Crystal  System  Theory  Remark  Lower limit of log10 of the uptake rate on Ru(0001) over that on Si2N2O (150 °C)  Upper limit of log10 of the uptake rate on Ru(0001) over that on Si2N2O (150 °C)
bare Ru(0001) versus amorphous Si2N2O with 1.7 NH2, 3.4 OH and 3.4 NH per nm²  initial uptake of bis(cyclopentadienyl)ruthenium with no inhibitor, partial pressure of the precursor: 10 Pa  transition-state theory on r2SCAN+rVV10 (no better than guessing on published processes)  this method missed its lab check on sticking probabilities; first steps on ideal surfaces, not a film's selectivity; one patch of a glass that a learned potential made; the limits are for a further step that takes 1 s or no time; the slab has a lower form; this approach missed its lab check on selectivity; uptake on Ru(0001) may be too high  21.8  25.7